Computed values

compound	symmetry	system	method	E_vac − E_CBM [eV]
wurtzite AlP	No. 186	(11-20) face, slab thickness = 15.5 Å	PBE	3.80
RbKS3	No. 36	(100) face, slab thickness = 7.4 Å	HSE06@PBE	2.51